Compound, Theory, "Shortest interfacial C–Rh bond, adsorbate C to surface Rh [Å]", "Shortest interfacial N–Rh bond, adsorbate N to surface Rh [Å]", Internal C-N bond length of the adsorbate [Å]
CN adsorbed on Rh(111), rev-vdW-DF2, 1.93, 2.33, 1.23